Calculated properties

formula & theory & mean linear CTE at room temperature (r2SCAN+U, full QHA) [ppm/K] & r²SCAN+U fraction of the positive part of CTE(300 K) compensated by modes with γ$_{i}$ < 0 [%] \\
\hline
olivine-type LiNiPO$_{4}$ & r2SCAN+U & 14.3 & 0.00 \\